| Formula | Symmetry | System | Theory | Remark | Result |
|---|---|---|---|---|---|
| gas-phase dissociative electron attachment e⁻ + SeHMe → SeH⁻ + CH3 | - | - | PBE0-D3(BJ)//ωB97X-D3(BJ) | not checked against measurements | thermochemical threshold Eth(0 K) 0.56 eV |
| aqueous conversion of [Ca(C4H4O6)(H2O)5] (dodecahedral, singlet, ligand bound by 2 alcohol OH and 1 carboxyl O, protonated at coordinated alcohol O ×2) to [Ca(C4H4O6)(H2O)6] (capped square antiprismatic, singlet, ligand bound by 2 alcohol OH and 1 carboxyl O, protonated at coordinated alcohol O ×2) | - | balanced by liquid water; ligand, in any protonation state: L-tartrate | LC-ωPBE-D3(BJ)/SMD//B3LYP-D4 with no outer waters | not checked against measurements | standard free energy change ΔG° at 25 °C 19.0 kJ/mol |
| overall reaction Mo(CH₂CHCH₂)₄(g) + 6 O₂(g) → Mo(s) + 12 CO(g) + 10 H₂(g) | - | - | ωB97M-V with measured sublimation enthalpies | this method missed its lab check | reaction enthalpy at 298 K -16.68 eV |
| TiN | Fm3̄m | Ar bound to the Ti vacancy, Ar adjacent to 6 N and 12 Ti, E_f(vacancy) included, reference states: Ar gas for the solute, pure Ti for the removed atom | PBEsol on rescaled r²SCAN geometries | not checked against measurements | solution energy without ZPE correction 11.61 eV; solution energy with zero-point vibrational energy (ZPVE) evaluated at the r2SCAN level 11.67 eV |
| 4H-SiC | - | Ga dopant on a Si site, 4H polytype, charge 0, spin 1/2, on the hexagonal site of Si, about C1 symmetry, nucleus: Si with 4 C at 1.85 to 1.89 Å, 1.85 Å from the atom with the most spin | HSE06 | the isotropic part lacks core polarization | smallest-magnitude principal value of the ²⁹Si hyperfine tensor 15.6 MHz; middle principal silicon-29 HFC value by magnitude 16.1 MHz; largest-magnitude principal value of the ²⁹Si hyperfine tensor 16.7 MHz |
| SiF₃I* on Si-terminated Mo₃Si(110) | - | - | optB88-vdW//rev-vdW-DF2 | the same calculation in rev-vdW-DF2 missed its lab check on binding energies | free energy of adsorption with harmonic vibrational contributions at 200 °C and 10 Pa 0.67 eV; free energy of adsorption with harmonic vibrational contributions at 300 °C and 10 Pa 0.91 eV; free energy of adsorption with harmonic vibrational contributions at 400 °C and 10 Pa 1.15 eV |
| beta-Si₃N₄ | - | native Si interstitial, C1 geometry, q = +2 | HSE06 at r²SCAN's lattice | - | average Si–N bond length over 2 bonds to the defect Si 2.064 Å |
| gas-phase reaction Fe(CO)4(py) → Fe(CO)3(py) + CO | - | py: pyridine | r²SCAN-D4//PBE0-D3(BJ) | this method missed its lab check; a ground state's spin is unsure | BDE at 298 K 144.3 kJ/mol |